First-principles data

## RbNbO3 (P4mm)
DFT (r2SCAN) results
magnetic moment per atom: 0.00 μB per atom